Computed values

BaRh₃O₆ (Cmcm, No. 63)
functional: PBEsol, quasi-harmonic to first order
average linear thermal expansion coefficient at 300 K (PBEsol): 6.0 ×10⁻⁶ K⁻¹
mean linear CTE (300–1000 K, PBEsol): 7.0 ×10⁻⁶ K⁻¹
mode-averaged Grüneisen parameter at 300 K calculated with the PBEsol functional: 0.77

NaLiS (P4/nmm, No. 129)
functional: PBEsol, quasi-harmonic to first order
average linear thermal expansion coefficient at 300 K (PBEsol): 29.3 ×10⁻⁶ K⁻¹
mode-averaged Grüneisen parameter at 300 K calculated with the PBEsol functional: 1.47
PBEsol thermal pressure coefficient at 300 K: 3.10 MPa/K
a-axis thermal expansion coefficient at 300 K (PBEsol): 35.1 ×10⁻⁶ K⁻¹
axial thermal expansivity in the b direction at 300 K from DFT-PBEsol: 35.1 ×10⁻⁶ K⁻¹
α_c (300 K, PBEsol): 17.5 ×10⁻⁶ K⁻¹

RbMoRe₂As₃ (P2₁/m, No. 11)
functional: PBEsol, quasi-harmonic to first order
average linear thermal expansion coefficient at 300 K (PBEsol): 18.6 ×10⁻⁶ K⁻¹
mode-averaged Grüneisen parameter at 300 K calculated with the PBEsol functional: 0.65
PBEsol thermal pressure coefficient at 300 K: 1.06 MPa/K

In2Ti3TeO12 (C2)
functional: PBEsol, quasi-harmonic to first order
average linear thermal expansion coefficient at 300 K (PBEsol): 6.5 ×10⁻⁶ K⁻¹
mean linear CTE (300–1000 K, PBEsol): 7.9 ×10⁻⁶ K⁻¹
mode-averaged Grüneisen parameter at 300 K calculated with the PBEsol functional: 1.12

UPt₂GaSi (P4/nmm, No. 129)
functional: PBEsol, quasi-harmonic to first order
average linear thermal expansion coefficient at 300 K (PBEsol): 11.6 ×10⁻⁶ K⁻¹
mean linear CTE (300–1000 K, PBEsol): 12.5 ×10⁻⁶ K⁻¹
mode-averaged Grüneisen parameter at 300 K calculated with the PBEsol functional: 2.43
PBEsol thermal pressure coefficient at 300 K: 5.75 MPa/K

YRh2Ge2 (I4/mmm)
functional: PBEsol, quasi-harmonic to first order
average linear thermal expansion coefficient at 300 K (PBEsol): 9.5 ×10⁻⁶ K⁻¹
mean linear CTE (300–1000 K, PBEsol): 10.1 ×10⁻⁶ K⁻¹
mode-averaged Grüneisen parameter at 300 K calculated with the PBEsol functional: 1.82

Ag₂AuIn₅Bi (I-4m2, No. 119)
functional: PBEsol, quasi-harmonic to first order
average linear thermal expansion coefficient at 300 K (PBEsol): 18.3 ×10⁻⁶ K⁻¹
mode-averaged Grüneisen parameter at 300 K calculated with the PBEsol functional: 2.00
PBEsol thermal pressure coefficient at 300 K: 3.36 MPa/K

orthorhombic TiNiSi
functional: PBEsol, quasi-harmonic to first order
average linear thermal expansion coefficient at 300 K (PBEsol): 8.3 ×10⁻⁶ K⁻¹
mean linear CTE (300–1000 K, PBEsol): 9.4 ×10⁻⁶ K⁻¹
mode-averaged Grüneisen parameter at 300 K calculated with the PBEsol functional: 1.63
PBEsol thermal pressure coefficient at 300 K: 4.57 MPa/K